Computed values

Compound & Space group & Method & Maximum on-site magnetic moment [μB] & Magnetization [T] & Ferromagnetic stabilization energy relative to the lowest competing magnetic order [meV per magnetic atom] & measured \\
\hline
F2 Mn1 & Pa3̄ & GGA-PBE & 4.20 & 0.00 & -41.2 & F2 Mn1 (rutile, P42/mnm): ordered moment 5 μB (for Mn) \\